First-principles data

[HSE06 hybrid DFT] Ba3Cu2O5 (space group Immm), (010) surface, 6.1 Å film (remark: doubtful: it includes the strain energy of another functional's geometry): surface formation energy = 0.68 J m-2
[HSE06 hybrid DFT] PdSe₂ (space group #61), substitutional Ru impurity at the Pd site, 1 in 8 (remark: doubtful: it includes the strain energy of another functional's geometry): substitution energy = -1.20 eV
[HISS] (0001) PtPd₃Bi₈ surface (space group #148), 11.7 Å film (remark: doubtful: it includes the strain energy of another functional's geometry): surface formation energy = 0.75 J m-2
[HSE06 hybrid DFT] MgCu₂Zn₄ (space group #139): density of states within about 0.4 eV of the Fermi energy = 0.256 states/eV per atom